- diamond cubic elemental silicon in Fd-3m, complex of interstitial C and an Au substitutional (C(i)–Au(Si)), charge -2, spin 1/2, about Cs symmetry, nucleus: Si with 1 C at 1.82 Å, 3 Si at 2.34 to 2.49 Å and 1 Au at 2.52 Å, 1.82 Å from the atom with the most spin: r²SCAN on HSE06 geometries (remark: another electronic state than HSE06's; the isotropic part lacks core polarization) ²⁹Si a_iso 14.7 MHz, A_dip(²⁹Si) (A∥ = A_iso + 2A_dip) -0.45 MHz
- 4H-carborundum, Fe-for-Si substitution (FeSi), 4H polytype, charge 0, spin 2, on the hexagonal site of Si, about Cs symmetry, nucleus: Si with 4 C at 1.86 to 1.89 Å, 3.09 Å from the atom with the most spin, the higher in isotropic coupling's size of 2 such: DD-PBE0 on HSE06 geometries (remark: the isotropic part lacks core polarization) ²⁹Si a_iso -6.56 MHz, A_dip(²⁹Si) (A∥ = A_iso + 2A_dip) -0.84 MHz
- α-quartz SiO2 in P3221, Ir on Si's site, charge +2, spin 1/2, about C2 symmetry, nucleus: Si with 4 O at 1.58 to 1.74 Å, 3.2 Å from the atom with the most spin, mean of 2 alike: HSE06 hybrid DFT (remark: the isotropic part lacks core polarization) ²⁹Si a_iso -2.94 MHz, A_dip(²⁹Si) (A∥ = A_iso + 2A_dip) -0.93 MHz
- β-trisilicon tetranitride, P-for-N substitution (PN), charge +1, spin 1/2, on the N site with 3 Si at a mean 1.73 Å, about C3h symmetry, nucleus: Si with 3 N at 1.70 to 1.71 Å and 1 P at 2.12 Å, 2.12 Å from the atom with the most spin, mean of 3 alike: r²SCAN on HSE06 geometries (remark: this charge is never the stable one; the isotropic part lacks core polarization) ²⁹Si a_iso 20.2 MHz, A_dip(²⁹Si) (A∥ = A_iso + 2A_dip) 1.12 MHz